Simulation summary

* oxygen-vacancy–nitrogen complex near the interface of an amorphous HfO2 film on amorphous In3GaZn2O8, d_int = 0.0 Å (in a-HfO2, from interface #2): HSE06 (remark: one site in one model; a metastable level; the glass itself may hold the carrier; includes a wider rearrangement of the stack; this method missed its lab check) transition level above valence band of amorphous In3GaZn2O8 (+1/0) 2.20 eV
* near-interface Sn_In plus H in an a-Al2O3/a-In3GaZn2O8 stack, d_int = 0.0 Å (in a-Al2O3, from interface #1): r²SCAN (remark: one site in one model; one charge is only metastable; the glass itself may hold the carrier; the same calculation in HSE06 missed its lab check) transition level above valence band of amorphous In3GaZn2O8 (+2/0) 2.01 eV, transition level above valence band of amorphous In3GaZn2O8 (+1/0) 1.44 eV